Computed values

When the reaction O-SiHCl2* + H2O → O-SiCl2(OH)* + H2 (co-reactant's ligand exchange; following O-H* + SiHCl3 → O-SiHCl2* + HCl; the grafted Si is bonded to one O of the surface) on α-cristobalite SiO2(101) surface with 4.9 single silanol groups/nm² (1.63 nm² cell) is calculated with transition-state theory on HSE06-D3(BJ)//r2SCAN+rVV10 with a ωB97M-V cluster correction (remark: r2SCAN+rVV10 missed its lab check on barriers), the lg(k/s⁻¹) for passage over the barrier from the adsorbed state at 300 °C is -1.1 and the lg(k/s⁻¹) for passage over the barrier from the adsorbed state at 400 °C is 0.6.